Within scalar-relativistic r²SCAN, a pair of neutral N and Ir atoms in vacuum (lowest unrestricted SCF solution located) is found to have an expectation value of the total spin-squared operator S² at r = 1.1 Å of 0.00, an expectation value of the total spin-squared operator S² at r = 1.2 Å of 0.00, an expectation value of the total spin-squared operator S² at r = 1.3 Å of 0.00, an expectation value of the total spin-squared operator S² at r = 1.4 Å of 0.00 and an expectation value of the total spin-squared operator S² at r = 1.5 Å of 0.00. Within PBE0-D3(BJ)/SMD//B3LYP-D4, the aqueous cleavage of the Ge-O bond of GeH2(SiH3)-OH (a cluster model of SiGe) by HF2⁻ (3 further explicit waters, etchant at 1 mol/L, associative path) (remark: this method missed its lab check; no saddle was found, so a constrained structure stands in for it) is found to have a G(TS1) − G(separated reactants) for Ge–F formation at 25 °C of 47.9 kJ/mol and a relative Gibbs energy of TS3 (Ge-O scission, 25 °C, separated reactants = 0) of 34.0 kJ/mol. Within ωB97M-V//ωB97X-D3(BJ), the gas-phase dissociation SiMe3(nPr)⁺ → SiMe3 + nPr⁺ (rearranged) (remark: not checked against measurements) is found to have a ΔE of dissociation at 0 K of 2.17 eV. Within PBEsol on rescaled r²SCAN geometries, hydrogen at an interstitial site in hexagonal Pd$_2$Si in P$\bar{6}$2m, No. 189 (alternative low-energy configuration, H coordinated to 3 Pd and 1 Si, 1.66 Å from the closest Pd site of the defect-free lattice) (remark: not checked against measurements) is found to have a ZPE-uncorrected site energy measured from the r2SCAN-preferred hydrogen site (4-fold coordinated by palladium) of 0.04 eV. Within DFT (r2SCAN), a Ga atom (neighbours O at 1.83, 1.85, 1.85 and 1.86 Å; nearest metal Zn at 3.05 Å; 4.88 Å from the defect) at an O vacancy (charge +1; the missing O was bonded to 3 Ga; nearest metals Ga at 1.8 Å, Ga at 2.0 Å, Ga at 2.1 Å, Zn at 3.3 Å and Zn at 3.6 Å) in non-crystalline Ga-Zn oxide of metal composition Ga:Zn = 1:1 (remark: not checked against measurements; a learned potential made the glass; this method's Ga and In couplings were 30 to 70% too small in two measured radicals; the isotropic part lacks core polarization; this form is never the stable one in HSE06) is found to have a ⁶⁹Ga isotropic hyperfine coupling constant of 53.9 MHz, a gallium-69 principal hyperfine value of least magnitude of 50.6 MHz, an intermediate-magnitude principal value of the ⁶⁹Ga hyperfine tensor of 51.3 MHz and a ⁶⁹Ga HFC tensor principal value of greatest magnitude of 59.9 MHz. Zinc at an interstitial site in orthorhombic ordered Hf$_{0.5}$Zr$_{0.5}$O$_2$ in Cmmm, No. 65 was studied in DD-RSH-CAM (remark: a lower state may be missing; a less sure level; a charge may not be stable; this method missed its lab check on levels), where its full width at half maximum of the emission band at 300 K for hole capture at charge +1 equals 0.73 eV. the ligand dissociation step Ru[C(CH2)3](CO)$_3$(ad) → Ru(CO)$_3$(ad) + C(CH2)3(ad) at the (0001) face of Ru (tmm: trimethylenemethane) was studied in r²SCAN+rVV10//rev-vdW-DF2 (remark: the same calculation in rev-vdW-DF2 missed its lab check; DFT didn't follow the whole path), where its activation energy (E$_a$) relative to the adsorbed reactant state equals 0.39 eV and its transition-state level on the energy profile, with the gas-phase reactant as zero equals -3.60 eV. Within ωB97M-V//ωB97X-D3(BJ), the gas-phase dissociation PdCp(NH2)⁺ → Pd(NH2) + Cp⁺ (remark: not checked against measurements) is found to have a ΔE of dissociation at 0 K of 3.28 eV. Within DFT-PBEsol, Zr-substituted perovskite SrTiO$_3$ (7 Zr on Ti sites per 8 formula units) (single SQS cell, stress σ = 0, SG P$\bar{1}$, pseudocubic setting with a ≤ b ≤ c) (remark: the same calculation in PBEsol on the r2SCAN+rVV10 structure missed its lab check) is found to have an ε$_∞$,aa of 4.82, an ε$_∞$ (E ∥ b) of 4.84 and a high-frequency dielectric constant along c of 4.86. Within transition-state theory on rev-vdW-DF2//r²SCAN+rVV10, the reaction N-SiH2I* + NH3 → N-SiH2(NH2)* + HI (co-reactant's ligand exchange; following N-H* + SiH2I2 → N-SiH2I* + HI; the grafted Si is bonded to one NH of the surface) on β-Si$_3$N$_4$(0001) surface with 6.0 NH$_2$/nm² and 6.0 NH/nm² (slab model with a 1.50 nm² lateral cell) (remark: r2SCAN+rVV10 missed its lab check on barriers; the products lie above the transition state) is found to have a log10 of the rate coefficient in s⁻¹ for crossing the barrier out of the adsorbed state at 300 °C of 7.5 and a log10 of the rate coefficient in s⁻¹ for crossing the barrier out of the adsorbed state at 400 °C of 8.1. Within transition-state theory on ωB97M-V//r²SCAN+rVV10, the reaction O-H* + HfCl4 → O-HfCl3* + HCl at a full inhibitor layer of 2,2,6,6-tetramethyl-3,5-heptanedione (enol) (bound by Hthd + OH* → C11H19O2* + H2O; 1.7 per nm²) on amorphous HfO$_2$ with 6.7 OH/nm² (1.19 nm² supercell, gas pressure 10 Pa) (remark: not checked against measurements; a surface atom is drawn up, over an unknown barrier; an unconfirmed saddle; one patch of a glass that a learned potential made; with estimated vibrations) is found to have a log10 of the forward rate constant from the adsorbed state (s⁻¹) at 250 °C of 3.0. O in bcc Mo (at the Σ7 (321)[$\bar{1}$11] STGB) (solute coverage 1.08 atoms/nm²) was studied in RPBE (remark: the same calculation in r2SCAN missed its lab check), where its energy change on moving the solute from its most stable bulk Mo site to the most stable segregation site (negative if bound) equals -2.23 eV.